First-principles data

r2SCAN gives a (001) film of V2W5 (about 14 Å thick ({310} on the underlying cubic axes), with Mo for the outermost W) a work function of 3.67 eV.
PBEsol gives a Sr3In4Ge2(010) slab (space group C2/m) (9.2 Å film) a work function of 3.74 eV.
r2SCAN predicts that a Mg3Y3PdCu2(10-10) slab (space group P-62m) (19.2 Å film) has a work function of 3.15 eV.
r2SCAN predicts that a Sr2Pb(110) slab (space group Pnma) (9.1 Å film) has a work function of 2.72 eV.
r2SCAN predicts that a TiCu2(010) slab (space group Cmcm) (4.5 Å film) has a work function of 4.59 eV.
r2SCAN predicts that a (101) film of Zr5Ga3 (about 7 Å thick) has a work function of 3.72 eV.
r2SCAN+rVV10 gives the (010) surface of Sc2TiRu3Si3 (space group Amm2) (17.4 Å film) a work function of 3.94 eV.
r2SCAN gives a LaIr2GaGe(100) slab (space group P4/nmm) (10.5 Å film) a work function of 3.77 eV.
r2SCAN+rVV10 gives a PtPd2Ni4(11-20) slab (space group R3m) (6.6 Å film) a work function of 4.61 eV.
r2SCAN+SOC predicts that a LaIr2PdAl4(10-10) slab (space group R-3m) (4.9 Å film) has a work function of 3.77 eV.
OFR2 predicts that a sheet of Ta2S (space group P4/nmm) (1 layer) has a work function of 3.65 eV.
HISS predicts that a (001) film of Zr2C (dizirconium carbide) (about 9 Å thick, with V for the outermost Zr) (remark: doubtful: this k-mesh is coarse for a metal) has a work function of 4.02 eV.
PBEsol predicts that a Sc6C2Bi3(101) slab (space group I4/mmm) (4.3 Å film) has a work function of 3.10 eV.
r2SCAN gives an ordered TiTa0.5Nb1.5(010) slab (space group P-1) (16.0 Å film) a work function of 3.67 eV.
r2SCAN+SOC gives the (11-20) surface of TiAuAl (space group P-6m2) (10.9 Å film) a work function of 4.59 eV.
r2SCAN predicts that a TaIrSi(001) slab (space group Pnma) (14.5 Å film) has a work function of 4.52 eV.